rev-vdW-DF2 predicts that the reaction CH3C(C)NC* → CH3CC* + CN* on Ni(111) (remark: not checked against measurements) has a reaction energy (each species adsorbed separately) of 0.08 eV.
r²SCAN+rVV10 predicts that the reaction Al(NH3)2* + 3 F* → Al vacancy + AlF3(NH3)2(g) at a top Al atom (originally bonded to 2 O and 2 F) on amorphous Al2O3 with 7.2 F per nm² (1.11 nm² cell) (remark: not checked against measurements; a state may be metastable; one patch of a glass that a learned potential made; the surface is metastable, as it has a lower form) has a desorption energy of the etch product of 3.04 eV.
r²SCAN-D4//ωB97X-D3(BJ) predicts that gaseous GaMe(OH)2 (name: dihydroxo(methyl)gallium) (remark: not checked against measurements) has a vertical ionization energy of 10.36 eV, an adiabatic ionization energy of 9.80 eV, an adiabatic electron affinity of 0.28 eV and an anion vertical detachment energy of 1.22 eV.
binary-encounter-Bethe (BEB) theory on Hartree-Fock orbitals with an ωB97M-V threshold predicts that gaseous TeF5 (name: tellurium pentafluoride) (remark: not checked against measurements) has an electron-impact ionization rate coefficient (Maxwellian electrons, kT = 2 eV) of 1.4e-17 m³/s, an electron-impact ionization rate coefficient (Maxwellian electrons, kT = 3 eV) of 2.1e-16 m³/s, an electron-impact ionization rate coefficient (Maxwellian electrons, kT = 5 eV) of 2.7e-15 m³/s and an electron-impact ionization rate coefficient (Maxwellian electrons, kT = 10 eV) of 2.5e-14 m³/s.
r²SCAN-D4//ωB97X-D3(BJ) predicts that the Rh(O)H⁻ + H dissociation channel of electron attachment to an isolated Rh(O)H$_{2}$ molecule (remark: not checked against measurements; a ground state's spin is unsure) has a thermochemical threshold energy at 0 K of 0.83 eV.
r²SCAN + defect scattering theory gives a Zn substitutional on Ti in titanium disilicide (space group Fddd) (with a the shortest axis and c the longest) (remark: not checked against measurements) a residual resistivity in the dilute limit (averaged over directions) of 35.8 μΩ cm per at.%, a residual resistivity in the dilute limit (along a) of 36.0 μΩ cm per at.%, a residual resistivity in the dilute limit (along b) of 33.8 μΩ cm per at.% and a residual resistivity in the dilute limit (along c) of 37.5 μΩ cm per at.%.
rev-vdW-DF2 gives CHCNC adsorbed on Ru(10-15) a shortest bond from adsorbate C to surface Ru of 2.00 Å, a shortest bond from adsorbate N to surface Ru of 2.14 Å, a longest C-N bond length within the adsorbate of 1.43 Å, a C-C bond length within the adsorbate of 1.45 Å and a C-H bond length within the adsorbate of 1.10 Å.
DFT (r2SCAN) gives L12 Al$_{3}$Lu (space group Pm$\bar{3}$m) (remark: not checked against measurements) a share of the projected density of states at the Fermi level (Lu s orbitals) of 2 %, a share of the projected density of states at the Fermi level (Lu p orbitals) of 1 %, a share of the projected density of states at the Fermi level (Lu d orbitals) of 39 %, a share of the projected density of states at the Fermi level (Al s orbitals) of 9 %, a share of the projected density of states at the Fermi level (Al p orbitals) of 46 % and a share of the projected density of states at the Fermi level (Al d orbitals) of 3 %.
DFT (PBEsol) predicts that a 2-atom Cu cluster on a free monolayer of MoS2, with one top S in 16 missing (lowest form found, unreacted with the surface) (remark: the same calculation in r2SCAN+rVV10 missed its lab check; each separated part has a vacancy of its own; a much lower form may have been missed) has a binding energy per atom against isolated adatoms (positive if bound) of -0.36 eV and an energy to detach one atom as an isolated adatom of -0.72 eV.
r²SCAN (VASP) gives Al on C's site at the double Shockley stacking fault (6,2) on (0001) in SiC (space group P63mc) (4H polytype, Zhdanov numbers counted towards the Si face, charge -1, relative to its cubic site in the bulk on the polar fault's lower-energy side) (remark: not checked against measurements; uncertain by about 0.01 eV from the potential step across the fault) a site energy (0.9 Å from the fault's middle towards the cation face, in cubic stacking) of 0.081 eV, a site energy (1.6 Å from the fault's middle towards the anion face, in cubic stacking) of 0.148 eV, a site energy (3.5 Å from the fault's middle towards the cation face, in cubic stacking) of 0.034 eV, a site energy (4.1 Å from the fault's middle towards the anion face, in cubic stacking) of 0.237 eV and a site energy (13.5 Å from the fault's middle towards the cation face, in hexagonal stacking) of 0.043 eV.
scalar-relativistic r²SCAN gives the nitrogen–zinc neutral-atom pair in isolation (lowest electronic state found, spin-unrestricted) a net number of unpaired spins (0.125 Å apart) of 1, a net number of unpaired spins (0.15 Å apart) of 1, a net number of unpaired spins (0.2 Å apart) of 1, a net number of unpaired spins (0.25 Å apart) of 1, a net number of unpaired spins (0.3 Å apart) of 1 and a net number of unpaired spins (0.35 Å apart) of 1.
PBE0-D3(BJ)/SMD//B3LYP-D4 gives the aqueous cleavage of the In-N bond of In(OH)2(H2O)-NHIn(OH)2(H2O) (a cluster model of InN) by HF2⁻ (3 further explicit waters, etchant at 1 mol/L, a path on which the metal first binds the new group) (remark: this method missed its lab check; includes the metal's uptake of water; the metal may hold too few waters; forms with a further bridge, which can be much lower, were left out) a Gibbs energy of the product complex relative to the separated reactants (25 °C) of -42.9 kJ/mol.
PBE0-D3(BJ) gives gaseous Sn(OH)2 a shortest Sn-O distance (centre to ligand) of 1.969 Å, a longest Sn-O distance (centre to ligand) of 1.989 Å, an intrinsic atomic orbital charge on the central Sn of 0.99 e and a Bader charge on the central Sn of 1.31 e.
r²SCAN+rVV10 gives t-Hf$_{0.5}$Zr$_{0.5}$O$_{2}$:Y (P42/nmc) with 12.5% Y on the cation sublattice and 3.12% charge-compensating V_O on the O sublattice (clamped to the polar phase's (111) plane at -2% biaxial strain, in its own lowest orientation, one quasi-random Hf14Zr14Y4O62 cell) a volume per cation site of 33.30 Å³ and a mean in-plane stress (positive if tensile) of -3.3 GPa.
r²SCAN-D4/SMD//B3LYP-D4 gives the aqueous cleavage of the Hf-N bond of Hf(NH2)3-NHHf(NH2)3 (a cluster model of a nitrogen-rich nitride of Hf) by HCl (3 further explicit waters, etchant at 1 mol/L, its parts already together, a path on which the metal first binds the new group) (remark: this method missed its lab check; rough, as its top isn't a saddle; the metal has fewer neighbors than in many solids, so may react far more easily than its film; the metal may hold too few waters; ωB97M-V's barriers on metals are below measured ones; forms with a further bridge, which can be much lower, were left out) a Gibbs energy barrier at 25 °C (largest rise from the reactants or any minimum reached first) of 49.6 kJ/mol and a log10 of the Eyring rate per bond in s⁻¹ (25 °C, 1 mol/L of preassociated etchant) of 4.1.
rev-vdW-DF2 predicts that an adlayer of PF3 on Si-terminated NiSi2(111) (1.15 nm² cell) has a work function (1.7 per nm²) of 4.33 eV, a mean Bader charge per adsorbate (1.7 per nm²) of -0.14 e, a work function (2.6 per nm²) of 4.23 eV and a mean Bader charge per adsorbate (2.6 per nm²) of -0.15 e.